Calculated properties

With DFT-r2SCAN, we obtain for Ni2ZnSbO6 (space group R3, #146) an enthalpy of formation of -1.37 eV per atom.
Calculations on NbTi8Al7N16 (space group P-1, #2) with DFT-r2SCAN yield a modulus of rigidity (G) of 194 GPa and a Young's modulus E of 474 GPa.
With the study of adsorption in HSE06+D4 (starting from r2SCAN's structures), we obtain for the (001) Ga7Cu5Sc surface (space group Imm2, #44) an E_ads(S) from HSE06+D4 of -1.94 eV.
Calculations on the (111) L12 Pt3Ti surface (space group Pm-3m, #221) with RPA, on RPBE's structures yield an E_ads(H) from the RPA of -0.48 eV, an E_ads^RPA(CO) of -1.15 eV and a RPA relative adsorption energy E_ad(H) − E_ad(CO) of 0.67 eV.
With DFT-r2SCAN, we obtain for Be2FeTi (space group Fm-3m, #225) a modulus of rigidity (G) of 67 GPa and a Young's modulus E of 171 GPa.
Calculations on antiperovskite ZnCo3N with DFT-r2SCAN yield an elongation of the crystal's equilibrium form of 1, a flatness of the Wulff construction of 1, a fractional area of the dominant set of symmetry-equivalent faces on the Wulff polyhedron of 43 %, a mean surface energy of the equilibrium morphology of 1.877 J/m², an energy of formation of a 5 nm nanocrystal of 0.101 eV per atom and a sphericity of the equilibrium crystal shape of 0.96.
With r2SCAN+rVV10, we obtain for GaGeTe (space group R-3m, #166) a cell volume per atom of 27.7 Å^3/atom.
With r2SCAN+rVV10, we obtain for the (110) Ga3BN20O56 surface (space group I-4, #82) (remark: may be polar) a surface energy γ of 0.34 J/m².
Calculations on the (110) HgMgSi2P4 surface (space group I-4, #82) (against: GaP) with band alignment in G0W0 (on r2SCAN's bands) (remark: from the mean of two faces 0.4 eV apart) yield an IP (G0W0) of 6.31 eV, a G0W0 electron affinity of 4.00 eV, an E_CBM − E_CBM(GaP) at the G₀W₀ level of -0.24 eV, a G0W0 hole injection barrier from GaP of 0.15 eV and a G0W0 limiting barrier height from GaP of -0.24 eV.
With QSGW with the vertex, we obtain for LaZn2PN4 (space group I-42m) an E_g (QSGW with vertex corrections) of 3.83 eV and a minimum direct band gap from QSGW with vertex corrections of 4.41 eV.
With DFT-r2SCAN, we obtain for Al2Ti6C (space group Fm-3m, #225) a magnetic moment per atom of 0.26 μ_B/atom.
Calculations on the (101) β-Mo2N surface with DFT-r2SCAN yield a surface energy γ of 2.31 J/m².
With G0W0@r2SCAN, we obtain for zircon-type CrCaO4 a one-shot GW band gap of 4.73 eV.
Calculations on a dilute N solute in TiNb2C3 (space group C2/m) with DFT-r2SCAN yield an enthalpy of solution of N substituting for C of -1.51 eV, an E_sol(N_C) at the solubility limit of 0.37 eV and a ΔV per N-for-C substitution of -0.9 Å^3.
With DFT-r2SCAN, we obtain for Pt6PdSc (space group P4/mmm, #123) a magnetic moment per atom of 0.00 μ_B/atom.
Calculations on GaNiLu (space group Pnma, #62) with DFT-r2SCAN yield a modulus of rigidity (G) of 37 GPa and a Young's modulus E of 100 GPa.